DFT results

ωB97X-D3(BJ) gives the gas-phase reaction between ScBr3 and CH3 yielding ScBr2 and CH3Br by abstraction a C-Br distance (new bond in the second product) of 1.93 Å, a C-Br Mayer bond order (new bond in the second product) of 1.00 and a Hirshfeld charge on the C in the second product of -0.10 e.